First-principles data

formula & method & remark & surface migration energy by the hopping mechanism, easiest direction [eV] & energy barrier for the exchange mechanism with a surface atom [eV] \\
\hline
Al self-adatom on Al(111) with 25 at.% Ga in the outermost layer & PBEsol & not checked against measurements; the added element's arrangement is assumed & 0.055 & 0.403 \\